Computed values

The band of the bend of OH bonded to La and Si (mixed with the bend of OH bonded to Si; Si-O stretch of OH bonded to Si; one mode per cell) at the reacting site before the step La-O-H* + HfCl4 → La-O-HfCl3* + HCl (earlier: LaCp3 binds at O-H and loses Cp as CpH, then H2O replaces the grafted group's Cp with OH, releasing CpH (twice)) on hydroxylated α-cristobalite SiO₂(101) (single silanols, 4.9 OH/nm²) (1.6 nm² cell) was studied in rev-vdW-DF2 (remark: such values missed their lab check in r2SCAN+rVV10; other bonds also changed, which the equation doesn't show), where its harmonic frequency ω equals 929 1/cm.